Computed values

α-aluminum oxide in R-3c, interstitial Ni atom, charge +1, spin 1/2, about Ci symmetry, nucleus: Al with 6 O at 1.84 to 1.99 Å, 3.68 Å from the atom with the most spin, mean of 2 alike | DD-PBE0 on HSE06 geometries (remark: the sign means little, as η is near 1) | aluminum-27 nuclear quadrupole coupling eQV_zz/h: 2.22 MHz
w-aluminum nitride, complex of a N vacancy and Li replacing Al, charge 0, spin 1/2, about Cs symmetry, nucleus: Al with 4 N at 1.88 to 1.91 Å, 3.0 Å from the atom with the most spin, mean of 2 alike | PBEsol on HSE06 geometries | aluminum-27 nuclear quadrupole coupling eQV_zz/h: -2.44 MHz | N↑ − N↓ in the atom's Voronoi cell: 0.003 electrons